SnGe₃ (space group R3̄m) was studied in GGA-PBEsol, where its electronic density of states near the Fermi level (within about 0.2 eV) equals 0.058 states/eV per atom.
Within TASK, Ba₂HfPtO₆ (space group Fm3̄m) (remark: doubtful) is found to have a direction-averaged hole mass m_h (harmonic mean) of 1.990 m0.
Within PET-OMat-S (machine-learned potential), Zn₂Ni₃Si (space group R3̄m) is found to have a cell volume per atom of 12.4 Å^3/atom.
1T-niobium diselenide (space group P3̄m1) (shear strain of +3.6% between the [112̄0] and [0001] directions) was studied in r2SCAN+D3(BJ) (remark: without LO-TO splitting), where its highest Γ-point phonon frequency equals 311 cm⁻¹.